First-principles data

Q: What does r2SCAN ΔSCF give for O at an interstitial site paired with a Be-on-Si substitution in 4H-SiC (4H polytype, charge -2, on the Si site with 4 C at 1.89 to 1.90 Å, atom: Be with 1 O at 1.53 Å and 3 C at 1.86 to 1.87 Å, part of the defect) (remark: such values missed their lab check, which had only other elements)?
A: The Be 1s binding energy minus that of beryllium substituting for silicon in charge state -2 is -0.04 eV.

Q: What does PBEsol ΔSCF on r2SCAN geometries give for a vacancy of O next to interstitial H in wurtzite BeO in P63mc (charge +1, atom: Be with 3 O at 1.58 Å, 1.9 Å from the defect) (remark: such values missed their lab check, which had only other elements; the H fills the vacancy)?
A: The Be 1s core-level shift relative to the perfect crystal is 1.07 eV.

Q: What does HSE06 ΔSCF on r2SCAN geometries give for O at a substitutional site paired with Be at a substitutional site in diamond (C) (charge -2, atom: Be with 1 O at 1.59 Å and 3 C at 1.64 to 1.65 Å, part of the defect) (remark: such values missed their lab check, which had only other elements; one k-point can split like atoms by about 0.3 eV)?
A: The Be 1s binding energy minus that of beryllium substituting for carbon in charge state -2 is 1.73 eV.

Q: What does PBEsol ΔSCF on r2SCAN geometries give for Be on Al's site next to interstitial H in zinc-blende AlAs in F-43m (charge 0, atom: Be with 3 As at 2.23 Å, part of the defect) (remark: such values missed their lab check, which had only other elements; one k-point can split like atoms by about 0.3 eV)?
A: The Be 1s binding energy minus that of beryllium substituting for aluminum in charge state -1 is 0.72 eV.